Simulation summary

Q: What does DFT-PBEsol give for the point defect Cd_Ti in Ba2TiNbO6 [Fm-3m, cubic] (1 out of 4)?
A: The density of states within about 0.4 eV of the Fermi energy is 0.115 states/eV per atom.

Q: What does DFT-HSE06 give for LaMnIn5 [P4/mmm, tetragonal]?
A: The density of states within about 0.4 eV of the Fermi energy is 0.404 states/eV per atom, the spin polarization P close to the Fermi level is -8.74 % and the highest spin magnetic moment among all atomic sites is 4.129 μ_B.

Task: estimate the DFT-PBEsol result for the point defect Cr_Ta (site 1 of 2) in 6R-TaS2 [R3m, rhombohedral] (1 out of 8).
Answer: density of states within about 0.4 eV of the Fermi energy 0.462 states/eV per atom, spin polarization P close to the Fermi level -3.79 %, total spin magnetic moment of the cell 2.77 μ_B and highest spin magnetic moment among all atomic sites 2.857 μ_B

Q: What does DFT-r2SCAN give for As substituting for Co in MnCo2Sn [Fm-3m] (1 in 16)?
A: The density of states within about 0.4 eV of the Fermi energy is 0.356 states/eV per atom, the spin polarization P close to the Fermi level is 14.68 %, the total spin magnetic moment of the cell is 46.04 μ_B and the highest spin magnetic moment among all atomic sites is 3.619 μ_B.

Task: estimate the HISS result for the point defect Va_S^× (site 3 of 4) in TaTi2SnS8 [C2/m, monoclinic] (24 atoms per supercell).
Answer: density of states within about 0.4 eV of the Fermi energy 0.157 states/eV per atom

Task: estimate the r²SCAN+D3(BJ) result for the point defect As_Se (site 1 of 3) in HfZrSe3Te [P-3m1, trigonal] (1 out of 18).
Answer: density of states within about 0.4 eV of the Fermi energy 0.188 states/eV per atom

Task: estimate the rVV10 result for the point defect Va_Pt^× (next to 3 S and 3 Se) in TaPt2SSe5 [P3m1, trigonal] (36 atoms per supercell).
Answer: density of states within about 0.4 eV of the Fermi energy 0.523 states/eV per atom

Q: What does optB88-vdW give for BaCoGa4 [Pmma]?
A: The density of states within about 0.4 eV of the Fermi energy is 0.494 states/eV per atom.